Computed values

Compound & Symmetry & System & Method & Result & measured \\
\hline
YSc2AlN4 & P2/m, No. 10 & gallium dopant on an aluminum site, 1 of 4 replaced & LDA & lattice parameter a 5.474 Å; lattice parameter b 3.162 Å; lattice constant c 5.522 Å; mean distance between the dopant and its 6 nearest neighbours 2.252 Å; relative variation of the volume per atom 0.588 % & - \\
2H-tungsten(IV) sulfide & - & nitrogen dopant on a sulfur site, 25% N-doped, under +3% (0001) epitaxial strain & PBE+D3(BJ) & lattice parameter a 3.248 Å; lattice constant c 11.33 Å; mean distance between the dopant and its 3 nearest neighbours 2.083 Å; relative variation of the volume per atom -5.700 % & - \\
γ-platinum dibismuthide & - & palladium dopant on a platinum site, 1 of 9 replaced & GGA-PBE & lattice parameter a 6.683 Å; lattice constant c 6.284 Å; mean distance between the dopant and its 8 nearest neighbours 2.886 Å; relative variation of the volume per atom -0.258 % & - \\
2H-tungsten(IV) selenide & - & (0001) biaxial strain, ε_∥ = +0.5% & rev-vdW-DF2 & lattice parameter a 3.297 Å; lattice constant c 13.11 Å & unstrained WSe2 (P63/mmc): a = 3.28 Å \\